Computed values

We ran hybrid DFT (HSE06) on ordered Sn2.5Si0.5C (No. 6) and found that its N(E) within ~0.4 eV of E_F is 0.200 states/eV per atom.

When palladium zinc selenide (Pd8Zn2Se) (No. 123) is calculated with r²SCAN+SOC, the N(E) within ~0.4 eV of E_F is 0.628 states/eV per atom.

We ran DFT (PBEsol) on a neutral Au-site vacancy in Au-Cu compound AuCu4 (No. 12) (supercell of 30 atoms) (remark: doubtful: it relaxed to a cell whose proportions differ from the given one's by over 8%) and found that its N(E) within ~0.4 eV of E_F is 0.298 states/eV per atom.

We ran DFT (r2SCAN) on a neutral Si-site vacancy (site 1 of 2) in lanthanum silver silicide (La2AgSi3) (No. 69) (supercell of 24 atoms) and found that its N(E) within ~0.4 eV of E_F is 0.508 states/eV per atom.

When Al replacing S (3-fold site) in Sb2AsS2 (No. 12) (8.33% Al doping) is calculated with r²SCAN+D3(BJ), the N(E) within ~0.4 eV of E_F is 0.166 states/eV per atom.

We ran r²SCAN-L on ordered Hf0.5Zr0.5TaSe4 (No. 8) and found that its N(E) within ~0.4 eV of E_F is 0.410 states/eV per atom.

We ran hybrid DFT (HSE06) on neutral O at an interstitial site in La-Pt compound La4Pt (No. 87) (supercell of 25 atoms) and found that its N(E) within ~0.4 eV of E_F is 0.958 states/eV per atom.

We ran DFT (LDA) on Ge replacing Ga (next to 1 Ga, 5 Hf and 3 Zn) in Hf-Zn-Ga compound Hf3ZnGa3 (No. 12) (on 1 of 18 sublattice sites) and found that its N(E) within ~0.4 eV of E_F is 0.501 states/eV per atom.

We ran OFR2 on tantalum gallium antimonide (Ta6GaSb) (No. 200) and found that its N(E) within ~0.4 eV of E_F is 0.971 states/eV per atom.

We ran hybrid DFT (HSE06) on CoAuSn2 (P-3m1) and found that its N(E) within ~0.4 eV of E_F is 0.400 states/eV per atom.

We ran DFT (r2SCAN) on a neutral O interstitial in Ca2RhPt3 (R-3m) (24-atom cell) and found that its N(E) within ~0.4 eV of E_F is 0.472 states/eV per atom.

We ran HSE06+D3(BJ) on N replacing S (site 1 of 3) in Ta4MoS3Se7 (No. 8) (on 1 of 9 sublattice sites) (remark: doubtful: the cells may differ in a second way, such as a distortion that only some of them made, so their differences needn't come from the stated change) and found that its N(E) within ~0.4 eV of E_F is 0.356 states/eV per atom.

When a neutral Hg antisite on the Ba site in mercury barium copper oxide (HgBa2CuO4) (No. 123) (supercell of 32 atoms) is calculated with vdW-DF-cx, the N(E) within ~0.4 eV of E_F is 0.108 states/eV per atom.

When Hf replacing vanadium in vanadium molybdenum silicide (V2MoSi) (No. 131) (on 1 of 16 sublattice sites) is calculated with hybrid DFT (HSE06) (remark: doubtful: the average over energy may be far from the value at the Fermi level itself, and can even change the other way), the N(E) within ~0.4 eV of E_F is 0.550 states/eV per atom.

We ran r²SCAN+rVV10 on a neutral Co-on-Ru antisite in MgRuCoSi (F-43m) (32-atom cell) and found that its N(E) within ~0.4 eV of E_F is 0.448 states/eV per atom.

When Ta replacing Ti in Ni3Sn-type Ti3In (on 1 of 18 sublattice sites) is calculated with DFT (PBEsol), the N(E) within ~0.4 eV of E_F is 1.179 states/eV per atom.

When Nb3SiC (No. 63) is calculated with SG4, the N(E) within ~0.4 eV of E_F is 0.433 states/eV per atom.

We ran hybrid DFT (HSE06) on Li replacing Ag in Pt-Ag-Cu compound PtAg2Cu3 (No. 47) (on 1 of 12 sublattice sites) and found that its N(E) within ~0.4 eV of E_F is 0.258 states/eV per atom.

When the Ti-Nb-V compound TiNbV (No. 129) is calculated with DFT (PBEsol), the N(E) within ~0.4 eV of E_F is 1.436 states/eV per atom.

When rhombohedral Sb (No. 166) is calculated with DFT (LDA) (remark: doubtful: the k-mesh, or the interpolation on it, may be too coarse), the N(E) within ~0.4 eV of E_F is 0.196 states/eV per atom.

We ran DFT (PBEsol) on Sb replacing Sn in Gd-Au-Sn compound Gd2Au2Sn (No. 127) (on 1 of 6 sublattice sites) and found that its N(E) within ~0.4 eV of E_F is 1.024 states/eV per atom, its spin polarization near the Fermi level is -52.56 %, its total spin magnetic moment of the cell is 84.77 μ_B and its maximum local spin moment is 6.965 μ_B.

When Sb replacing As in NiAs-type AlAs (No. 194) (on 1 of 18 sublattice sites) is calculated with OFR2 (remark: doubtful), the N(E) within ~0.4 eV of E_F is 0.214 states/eV per atom.

When a neutral Ti antisite on the Nb site (next to 4 Cu, 8 Nb and 2 Ti) in Ti-Nb-Cu compound TiNb2Cu (No. 99) (supercell of 32 atoms) is calculated with hybrid DFT (HSE06), the N(E) within ~0.4 eV of E_F is 0.778 states/eV per atom.

We ran DFT (PBEsol) on a neutral Zn vacancy in Sc4AgZn2Al (R-3m) (32-atom cell) and found that its N(E) within ~0.4 eV of E_F is 0.864 states/eV per atom.

We ran DFT (r2SCAN) on a neutral Ta antisite on the Mo site in Ta-Mo-Cr compound Ta4MoCr (No. 123) (supercell of 24 atoms) and found that its N(E) within ~0.4 eV of E_F is 1.039 states/eV per atom.

When Cd replacing Mg (next to 9 Mg and 3 Zr) in Mg-Zr compound Mg3Zr2 (No. 166) (8.33% Cd doping) is calculated with MS1, the N(E) within ~0.4 eV of E_F is 0.733 states/eV per atom.

When Au replacing Pt (next to 5 Al and 7 Pt) in Pt-Al compound Pt5Al3 (No. 55) (on 1 of 20 sublattice sites) is calculated with TM, the N(E) within ~0.4 eV of E_F is 0.312 states/eV per atom.

We ran r²SCAN+SOC on a neutral In-site vacancy (next to 1 Hg, 2 Se and 3 Te) in In4HgSeTe2 (No. 10) (supercell of 32 atoms) and found that its N(E) within ~0.4 eV of E_F is 0.353 states/eV per atom.

When a neutral In antisite on the Au site (next to 1 Bi, 6 In and 1 Sn) in Au-In-Sn-Bi compound Au2In2SnBi (No. 160) (supercell of 24 atoms) is calculated with hybrid DFT (HSE06), the N(E) within ~0.4 eV of E_F is 0.364 states/eV per atom.

When uranium vanadium oxide (UV2O6) (No. 162) is calculated with hybrid DFT (HSE06) (remark: doubtful), the N(E) within ~0.4 eV of E_F is 0.280 states/eV per atom and the spin polarization near the Fermi level is 100 %.

We ran WC on the Pd-Ga-Al compound PdGa4Al (No. 140) and found that its N(E) within ~0.4 eV of E_F is 0.243 states/eV per atom.

We ran DFT (PBEsol) on La3Pt8Zn (Cm) and found that its N(E) within ~0.4 eV of E_F is 0.469 states/eV per atom.